{"compound": "TiAgAu2", "space_group": "P4/mmm", "method": "r²SCAN", "mean Bader charge (Ti) [e]": 1.45, "mean Bader charge (Ag) [e]": 0.13, "mean Bader charge (Au) [e]": -0.79}
{"compound": "Ca2YMg", "space_group": "P4mm", "method": "r²SCAN", "mean Bader charge (Ca) [e]": 0.97, "mean Bader charge (Y) [e]": -0.30, "mean Bader charge (Mg) [e]": -1.65}
{"compound": "Ca2NiIrN2", "space_group": "Pmmm", "method": "r²SCAN", "mean Bader charge (Ca) [e]": 1.46, "mean Bader charge (Ni) [e]": 0.12, "mean Bader charge (Ir) [e]": -0.18, "mean Bader charge (N) [e]": -1.42}
{"compound": "heteromorphite (Pb7Sb8S19)", "method": "r²SCAN+rVV10", "mean Bader charge (Pb) [e]": 1.10, "mean Bader charge (Sb) [e]": 1.22, "mean Bader charge (S) [e]": -0.92}
{"compound": "Zr6AgZn5", "space_group": "Immm", "method": "r²SCAN", "mean Bader charge (Zr) [e]": 1.12, "mean Bader charge (Ag) [e]": -1.26, "mean Bader charge (Zn) [e]": -1.10}
{"compound": "Ta5NiRu6", "space_group": "Immm", "method": "r²SCAN", "mean Bader charge (Ta) [e]": 1.32, "mean Bader charge (Ni) [e]": -0.19, "mean Bader charge (Ru) [e]": -1.07}
{"compound": "La5Se7", "space_group": "C2/m", "method": "r²SCAN+rVV10", "mean Bader charge (La) [e]": 1.80, "mean Bader charge (Se) [e]": -1.28}
{"compound": "Hf3CoTe", "space_group": "P21/m", "method": "r²SCAN", "mean Bader charge (Hf) [e]": 1.06, "mean Bader charge (Co) [e]": -1.69, "mean Bader charge (Te) [e]": -1.49}
{"compound": "C6H8IN3O2", "space_group": "P-1", "method": "r²SCAN+rVV10", "mean Bader charge (C) [e]": 0.42, "mean Bader charge (H) [e]": 0.09, "mean Bader charge (O) [e]": -0.52, "mean Bader charge (N) [e]": -0.76, "mean Bader charge (I) [e]": 0.05}
{"compound": "C11H13N2O2PS", "space_group": "P-1", "method": "r²SCAN+rVV10", "mean Bader charge (C) [e]": 0.25, "mean Bader charge (H) [e]": 0.06, "mean Bader charge (P) [e]": 3.26, "mean Bader charge (O) [e]": -1.28, "mean Bader charge (N) [e]": -1.60, "mean Bader charge (S) [e]": -1.05}
{"compound": "K2PuSnS4", "space_group": "P2/m", "method": "r²SCAN+rVV10", "mean Bader charge (K) [e]": 0.80, "mean Bader charge (Pu) [e]": 1.91, "mean Bader charge (Sn) [e]": 1.16, "mean Bader charge (S) [e]": -1.17}
{"compound": "Ta3VC2As2", "space_group": "P3m1", "method": "r²SCAN", "mean Bader charge (Ta) [e]": 1.62, "mean Bader charge (V) [e]": 1.33, "mean Bader charge (C) [e]": -1.95, "mean Bader charge (As) [e]": -1.14}